First-principles data

a-SiO2 (4.1 OH/nm²), reaction C4H7O2* + H2O → nPrCOOH + OH* at a full inhibitor layer of butanoic acid (bound by nPrCOOH + OH* → C4H7O2* + H2O; 3.4 per nm²), lateral cell area: 1.45 nm² / r2SCAN+rVV10 (remark: one patch of a glass that a learned potential made; the slab has a lower form) / bond distance of the new O-Si bond in the final state: 1.62 Å
amorphous Si3N4 with 4.3 NH2 and 4.3 NH per nm², reaction Ru(acac)2(CO)2 → RuC12H14O6* (in which the surface's Si-N bond parts; Ru(acac)2(CO)2 = bis(acetylacetonato)dicarbonylruthenium), 2.33 nm² cell / r2SCAN+rVV10 (remark: its edge-sharing tetrahedra may be unusually reactive; one patch of a glass that a learned potential made; the slab has a lower form) / bond distance of the new O-Si bond in the final state: 1.61 Å / bond distance of the new C-N bond in the final state: 1.32 Å